hydroxylated monoclinic HfO₂(1̄11) surface (2.3 terminal OH/nm², 2.3 bridging OH/nm²), Ti atom (in C6H15O3Ti; bonded to 3 O, and to 2 O of the surface) of the adsorbed product of the step O-Ti(OiPr)3* + H2O → O-Ti(OH)(OiPr)2* + iPrOH (earlier: Ti(OiPr)4 binds at O-H and loses OiPr as iPrOH), θ = 0.76 nm⁻² by PBEsol ΔSCF on r²SCAN+rVV10 geometries (remark: not checked against measurements; the product may have lower forms; less sure for a transition metal in a compound) → core-level Ti 2p3/2 binding-energy shift (relative to Ti bonded to 4 O in gaseous Ti(OiPr)4) 0.18 eV
bare TiN (100) substrate, Ti atom (in C9H21O3Ti; bonded to 3 O, and to N of the surface) of the adsorbed product of the step Ti(OiPr)4 → Ti(OiPr)3* + OiPr*, θ = 0.86 nm⁻² by RPBE ΔSCF on r²SCAN+rVV10 geometries (remark: not checked against measurements; not fully relaxed in its magnetic state; the product may have lower forms; less sure for a transition metal in a compound) → core-level Ti 2p3/2 binding-energy shift (relative to Ti bonded to 4 O in gaseous Ti(OiPr)4, after adding the adsorbate-free surface's work function) -4.59 eV
bare C54-TiSi2(001), Ti atom (in C6H18N3Ti; bonded to 3 N and H, and to 2 Si of the surface) of reacted TiCp(NMe2)3 (split into C6H18N3Ti (on Si and Ti) and C5H5 (on Ti)), coverage 0.64 per nm² by r²SCAN ΔSCF on r²SCAN+rVV10 geometries (remark: not checked against measurements; the thin slab distorts; the surface is metastable, as it has a lower form; other products may be lower; less sure for a transition metal in a compound) → core-level Ti 2p3/2 binding-energy shift (relative to Ti bonded to 3 N and 5 C in gaseous TiCp(NMe2)3, after adding the adsorbate-free surface's work function) -2.46 eV, initial-state part of the Ti 2p3/2 shift (relative to Ti bonded to 3 N and 5 C in gaseous TiCp(NMe2)3, after adding the adsorbate-free surface's work function) 0.49 eV, final-state (screening) part of the Ti 2p3/2 shift (relative to Ti bonded to 3 N and 5 C in gaseous TiCp(NMe2)3, after adding the adsorbate-free surface's work function) -2.95 eV
hydroxylated anatase TiO₂(001) slab with 4.7 terminally bound OH per nm² of surface, surface Ti atom (bonded to 6 O; 1.5 Å below the adsorbate-free surface's top heavy atom) beside intact adsorbed HfI4, θ = 0.78 nm⁻² by r²SCAN ΔSCF on r²SCAN+rVV10 geometries (remark: its lab check passed, but had no case like this; the real surface's full reconstruction is left out; less sure, as electrons probably drifted into a level that the hole pulls down; less sure for a transition metal in a compound) → binding energy offset of the titanium 2p3/2 photoemission peak from the substrate's own peak 0.14 eV, Ti 2p3/2 core-level shift from the substrate line (final-state part only) -0.23 eV